First-principles data

PBEsol run on SnRhZr (P6̄2c, #190), Ir_Rh (9-fold site), 1 in every 12 substituted finished: ΔE_sub = 0.3 eV
MS-B86bl run on Sn5Ge7 (P2), In substituting for Ge (site 4 of 4), 1 in 14 (remark: doubtful: it includes the strain energy of another functional's geometry) finished: ΔE_sub = 0.4 eV
PBEsol run on Heusler AlRu₂Nb, Mn_Nb, 1 in every 8 substituted finished: ΔE_sub = 1.1 eV
optPBE-vdW run on PtSnZr₂Se₈ (P3m1, #156), P_Se (site 3 of 8), 1 in every 32 substituted finished: ΔE_sub = 1.7 eV
HSE06 run on MnB2 (P6/mmm), N substituting for B, 1 in 16 (remark: doubtful: it includes the strain energy of another functional's geometry) finished: ΔE_sub = 2.6 eV
r²SCAN run on Mg2PN3 (Cmc21), Fe substituting for P, 1 in 6 (remark: doubtful) finished: ΔE_sub = 4.6 eV
PBEsol run on dicalcium cuprate (Immm, #71), In_Cu, 1 in every 5 substituted finished: ΔE_sub = 0.6 eV
r²SCAN run on CuIr₂O₆ (P4₂/mnm, #136), S_O (site 1 of 2), 1 in every 24 substituted finished: ΔE_sub = 1.9 eV
r²SCAN run on wurtzite magnesium selenide, I_Se, 1 in every 36 substituted finished: ΔE_sub = 2.7 eV
HSE06 run on Pb₂IrLiO₆ (R3, #146), Bi_Pb (site 2 of 2), 1 in every 8 substituted finished: ΔE_sub = -0.5 eV
HSE06 run on kesterite-type copper zinc germanium sulfide, Na_Ge, 1 in every 4 substituted (remark: doubtful: it includes the strain energy of another functional's geometry) finished: ΔE_sub = 2.7 eV
r²SCAN+D3(BJ)-ATM run on InZn₃CuS₅ (P1, #1), Ga_In (site 1 of 2), 1 in every 4 substituted finished: ΔE_sub = -0.2 eV
r²SCAN run on Zn₅CdS₃Se₃ (Cm, #8), Li_Zn (site 3 of 5), 1 in every 15 substituted finished: ΔE_sub = 0.4 eV
LDA run on Y₅BSe₄ (I4/m, #87), Sc_Y (next to 2 B and 4 Se), 1 in every 15 substituted (remark: doubtful: it includes the strain energy of another functional's geometry) finished: ΔE_sub = 0.5 eV
HSE06 run on NiPdF₆ (R3̄, #148), Pt_Ni, 1 in every 4 substituted (remark: doubtful: it includes the strain energy of another functional's geometry) finished: ΔE_sub = 4.0 eV
LDA run on Al₃GaIn₄N₈ (P3m1, #156), Sn_Al (site 3 of 3), 1 in every 9 substituted (remark: doubtful: it includes the strain energy of another functional's geometry) finished: ΔE_sub = 3.4 eV
WC run on Zn₂CoLa₆ (P6̄2m, #189), Cu_Zn, 1 in every 6 substituted (remark: doubtful: it includes the strain energy of another functional's geometry) finished: ΔE_sub = 0.5 eV
r²SCAN run on Sn₃S₅Se, P_S (site 2 of 2) in a sheet, 1 in every 20 substituted finished: ΔE_sub = 2.6 eV
HSE06 run on Mo₄SSeTe₆ (P1, #1), Nb_Mo (site 2 of 4), 1 in every 16 substituted (remark: doubtful: it includes the strain energy of another functional's geometry) finished: ΔE_sub = -1.1 eV
PBEsol run on InGa5Al2As8 (R3m), Pb substituting for Al (site 1 of 2), 1 in 6 (remark: doubtful: it relaxed to a cell whose proportions differ from the given one's by over 8%) finished: ΔE_sub = 1.9 eV
r²SCAN+rVV10 run on Cd₇Se₂Te₅ (R3m, #160), Au_Cd (site 4 of 7), 1 in every 21 substituted (remark: doubtful: it includes the strain energy of another functional's geometry) finished: ΔE_sub = 2.3 eV
r²SCAN+SOC run on In₂Cu₂S₃Te (C2, #5), Ag_Cu, 1 in every 8 substituted (remark: doubtful: it includes the strain energy of another functional's geometry) finished: ΔE_sub = 0.2 eV
PBEsol run on La2TiIr4Ge3 (C222), Mn substituting for Ir (site 1 of 3), 1 in 12 finished: ΔE_sub = 1.1 eV
PET-MAD-S 1.6 (machine-learned potential) run on yttrium hexaboride (Pm3̄m, #221), P_B, 1 in every 48 substituted finished: ΔE_sub = 3.3 eV